{"compound": "the reaction TiCpCl2* → TiCpCl* + Cl* on Si-terminated C49-TiSi2(021) (axes a < c < b)", "method": "rev-vdW-DF2", "remark": "a much lower path may exist", "Ti-Cl bond length in the transition state (breaking bond) [Å]": 3.03, "imaginary frequency of the transition state (magnitude, rigid slab) [cm^-1]": 55, "net atomic Bader charges summed over the adsorbate in the transition state [e]": -0.49, "ZPE correction to the forward barrier [eV]": -0.02}
{"compound": "reaction TiCp(NH)Cl3* → TiCp(NH)Cl2* + Cl* on N/Ti-terminated TiN(100)", "method": "rev-vdW-DF2", "Ti-Cl bond length in the transition state (breaking bond) [Å]": 4.27, "imaginary frequency of the transition state (magnitude, rigid slab) [cm^-1]": 48, "net atomic Bader charges summed over the adsorbate in the transition state [e]": -1.41, "ZPE correction to the forward barrier [eV]": -0.02}
{"compound": "reaction Al(N(CH3)2)3* + Ti(N(CH3)2)2Cl2* → Al(N(CH3)2)3Cl* + Ti(N(CH3)2)2Cl* on Al-terminated Al3Ti(110)", "method": "rev-vdW-DF2", "remark": "close to its periodic image, so may depend on the cell's size; a much lower path may exist", "Ti-Cl bond length in the transition state (breaking bond) [Å]": 3.06, "d(Al–Cl) at the transition state for the incipient bond [Å]": 2.91, "imaginary frequency of the transition state (magnitude, rigid slab) [cm^-1]": 103, "net atomic Bader charges summed over the adsorbate in the transition state [e]": -1.88, "ZPE correction to the forward barrier [eV]": -0.04}
{"compound": "Cl transfer from TiCpCl3* to AlH2* giving TiCpCl2* and AlH2Cl* on Al-terminated γ-TiAl(110)", "method": "rev-vdW-DF2", "Ti-Cl bond length in the transition state (breaking bond) [Å]": 2.44, "d(Cl–Al) at the transition state for the incipient bond [Å]": 3.36, "imaginary frequency of the transition state (magnitude, rigid slab) [cm^-1]": 183, "net atomic Bader charges summed over the adsorbate in the transition state [e]": -1.46, "ZPE correction to the forward barrier [eV]": -0.01}